{"formula": "CuPd3Ba3", "sg": "No. 12", "case": "(001) slab, film thickness 14.9 Å", "xc": "r2SCAN+SOC", "remark": "doubtful: it includes the strain energy of another functional's geometry", "surface energy per unit area [J m⁻²]": 0.6}
{"formula": "Al6FeY2", "sg": "No. 225", "xc": "HSE06", "computed E_gap [eV]": 0.0}
{"formula": "PdCsF6", "sg": "No. 166", "case": "Cu-for-Pd substitution, site fraction 1/8", "xc": "r2SCAN", "DOS within ~0.4 eV of EF [states/eV per atom]": 0.575, "spin polarization near EF [%]": -55.06, "net μ_spin per cell [Bohr magnetons]": 7, "highest spin magnetic moment among all atomic sites [Bohr magnetons]": 0.416}
{"formula": "AgAuHf", "sg": "No. 123", "case": "(110) slab, film thickness 9.9 Å", "xc": "HSE06", "DOS within ~0.2 eV of EF [states/eV per atom]": 0.304}
{"formula": "Ga3InPAs3", "sg": "No. 160", "case": "(11-20) slab, film thickness 8.1 Å", "xc": "HSEsol+SOC", "VBM depth below vacuum [eV]": 5.5}
{"formula": "Hg2Cd3Se5", "sg": "No. 8", "case": "neutral Se interstitial, 30-atom simulation cell, with respect to the elemental phases", "xc": "optB88-vdW", "remark": "doubtful: it includes the strain energy of another functional's geometry", "formation energy [eV]": 1.6}
{"formula": "Pd2LaBaSb2", "sg": "No. 164", "case": "(11-20) slab, film thickness 9.1 Å", "xc": "MS-PBEl", "remark": "doubtful", "DOS within ~0.2 eV of EF [states/eV per atom]": 0.561}
{"formula": "Cr4Nb9Ta3", "sg": "No. 221", "xc": "r2SCAN-L", "DOS within ~0.4 eV of EF [states/eV per atom]": 1.250}
{"formula": "Pb2SeTe", "sg": "No. 31", "case": "(100) slab, film thickness 6.8 Å", "xc": "HSE06", "surface energy per unit area [J m⁻²]": 0.4}
{"formula": "Yb6O6Se2S", "sg": "No. 162", "xc": "PBEsol", "average electronic part of the relative permittivity": 5.480, "onset of the high-absorption region (α ≥ 10/μm) [eV]": 4.126, "reflectivity R(λ = 589 nm) [%]": 18.84, "n at 589 nm": 2.534, "k at 589 nm": 0.000, "n at 193 nm": 3.128}
{"formula": "NiCoCaSi2", "sg": "No. 119", "case": "(100) slab, film thickness 7.7 Å", "xc": "HSE06", "remark": "doubtful: the cells may differ in a second way, such as a distortion that only some of them made, so their differences needn't come from the stated change", "DOS within ~0.2 eV of EF [states/eV per atom]": 0.440}
{"formula": "Nb2GeO6", "sg": "No. 9", "xc": "SevenNet-0 (machine-learned potential)", "ΔHf [eV/atom]": -2.3}
{"formula": "MnScGe", "sg": "No. 139", "case": "(001) slab, film thickness 6.7 Å", "xc": "PBEsol", "computed E_gap [eV]": 0.0}
{"formula": "Zn4AuZr", "sg": "No. 191", "xc": "r2SCAN", "cell length a [Å]": 4.294, "c lattice constant [Å]": 6.002}
{"formula": "BiRhCa", "sg": "No. 62", "case": "(100) slab, film thickness 10.9 Å", "xc": "r2SCAN", "⟨dNN⟩ [Å]": 2.766, "separation of the film's two opposite outermost atomic planes [Å]": 10.96, "shortest interatomic distance [Å]": 2.611}
{"formula": "SnAuPdSb", "sg": "No. 156", "case": "(11-20) slab, film thickness 6.3 Å", "xc": "HSE06", "computed E_gap [eV]": 0.0}
{"formula": "Y2VAsO8", "sg": "I-4", "xc": "r2SCAN", "remark": "doubtful", "electron effective mass [m_0]": 4.04}
{"formula": "BiSn4La3", "sg": "No. 140", "case": "Pb-for-Sn substitution, site fraction 1/16", "xc": "PET-MAD-S 1.6 (machine-learned potential)", "substitutional energy [eV]": 0.2}
{"formula": "SnHfS3Te", "sg": "No. 156", "case": "Sb-for-S substitution (site 2 of 3), site fraction 1/12", "xc": "r2SCAN+D3(BJ)+SOC", "remark": "doubtful", "DOS within ~0.4 eV of EF [states/eV per atom]": 0.249}
{"formula": "SnRh2Ti", "sg": "No. 139", "case": "(100) slab, film thickness 4.1 Å", "xc": "PET-MAD-S 1.6 (machine-learned potential)", "surface energy per unit area [J m⁻²]": 1.8}
{"formula": "Cu2Ag3", "sg": "No. 123", "xc": "r2SCAN", "DOS within ~0.2 eV of EF [states/eV per atom]": 0.281}
{"formula": "MgCo", "sg": "Fd-3m", "case": "neutral N interstitial, 24-atom cell", "xc": "LDA", "remark": "doubtful", "net μ_spin per cell [Bohr magnetons]": 13.61}
{"formula": "BiIn2NaI6", "sg": "No. 146", "case": "neutral I vacancy (site 1 of 2), periodic cell with 30 atoms", "xc": "r2SCAN", "computed largest gap near EF [eV]": 1.129, "computed HOMO-LUMO gap [eV]": 1.129}
{"formula": "AlGa2In3Sb6", "sg": "No. 25", "case": "Ge-for-Sb substitution (site 5 of 6), site fraction 1/12", "xc": "HSE06", "computed largest gap near EF [eV]": 0.468, "computed HOMO-LUMO gap [eV]": 0.000}